DFT results

- 4-atom Sn cluster on TiN(111) capped by 1 ML NH occupying the N sites of the following layer, lowest-energy structure found, unreacted with the surface: RPBE (remark: the same calculation in r2SCAN+rVV10 missed its lab check; a lower flat form between the capping groups may have been missed; includes a change of depth between the clusters; an idealized termination) energy cost of dividing into two surface-bound clusters with 2 and 2 atoms 2.75 eV
- the reaction MoCl4* + H* → MoCl3* + HCl* on Si-terminated Mo5Si3(110): harmonic transition-state theory on optB88-vdW//rev-vdW-DF2 (remark: the same calculation in rev-vdW-DF2 missed its lab check on barriers; a bond is so stretched that an adsorbate may be little more than its pieces; the barrier may be far too high, as the path may not begin at the reactant's lowest pose; the path may not begin at the reactant's pose; only an estimate, as no saddle converged; further bonds break past the saddle) log10(k_f/s⁻¹) at 200 °C, per site at unit coverages -7.5, log10(k_f/s⁻¹) at 300 °C, per site at unit coverages -3.8, log10(k_f/s⁻¹) at 400 °C, per site at unit coverages -1.1
- near-interface Ga dangling bond backed by three As, Al2O3 on In0.5Ga0.5As(110), 1.2 Å into the In0.5Ga0.5As from interface 1, the upper (110) face of In0.5Ga0.5As against Al2O3, total charge 0, reaction: Ga-H → bare Ga + H on a nearby anion: r2SCAN + harmonic transition-state theory (remark: one path at one site in one model; only H's modes are counted; no tunnelling; not checked against measurements) ratio of forward rate constants for H and D, k_f(H)/k_f(D), at 125 °C 1.9, ratio of forward rate constants for H and D, k_f(H)/k_f(D), at 400 °C 1.6, k_H/k_D for the reverse reaction at 125 °C 5.3, k_H/k_D for the reverse reaction at 400 °C 2.8
- Si(100)-(2×1), with one F on each dimer atom, etch step F2(g) → F (on a further Si) + F (on the site's neighbour Si and the site's own Si), with the surface's Si-Si (the named bond) parted (the first reaction of F2 near the Si-Si back bond of (*Si)2(*SiF)SiF; biaxially strained by -2%), 1.14 nm² cell: RPBE//r2SCAN+rVV10 (remark: not checked against measurements) ΔE_ads prior to reaction (< 0 when bound) 0.23 eV, reaction energy from separated reactants to product -4.73 eV
- non-crystalline As2Se3, reaction As-As + HF → As-F + H-As of one molecule with one As-As bond, selected As–As bond, r = 2.55 Å, low TS energy, attacked As bound to 2 Se and 1 As, leaving As bound to 2 Se and 1 As at 101° and 103° to the bond: r2SCAN+rVV10 (remark: a learned potential made the glass; other bonds change too; the highest of 3 saddles) ΔE_ZPE at the TS (vs. free gas + empty glass) -0.04 eV
- TaN (space group Fm-3m), self-supporting film (orientation (111), thickness 0.38 nm), 3 atomic layers, symmetric Ta termination: r2SCAN meta-GGA N(E_F) 0.426 states/(eV atom)
- wurtzite ZnO (space group P63mc), Mn on Zn's site, neutral, 5 unpaired electrons, 1e20 defects/cm³: HSE06 (partly with r2SCAN force constants) + T-matrix and Boltzmann transport (remark: the same calculation in r2SCAN missed its lab check; leaves out scattering by the defect's spin or reorientation; the longest shear waves are probably too slow) mean rate of pure mass-difference scattering of phonons by defects at 0.5 THz 0.00028 ns⁻¹, mean rate of pure mass-difference scattering of phonons by defects at 1 THz 0.0042 ns⁻¹
- Ge(001)-(2×1):H surface (termination intact outside the sites involved), band of the umbrella of GeH3 bonded to Ge (2 modes per cell) at the reacting site after the step Ge2H6(g) → GeH3* + GeH3* (at the two atoms of one dimer (bare Ge and bare Ge)), computational cell 2.6 nm² in area: rev-vdW-DF2 (remark: the product may have lower forms) harmonic band position averaged over modes with intensities as weights 733 cm^-1